{"formula": "diamond cubic Si", "sg": "Fd-3m", "case": "interstitial H next to interstitial O, charge 0, spin 1/2, about Cs symmetry, nucleus: Si with 4 Si at 2.34 to 2.36 Å, 5.67 Å from the atom with the most spin", "xc": "r2SCAN on HSE06 geometries", "remark": "this charge is never the stable one; probably depends on the cell's size; the isotropic part lacks core polarization", "isotropic ²⁹Si hyperfine coupling a [MHz]": -22.5, "axial ²⁹Si hyperfine coupling b (A∥ = a + 2b) [MHz]": -0.46}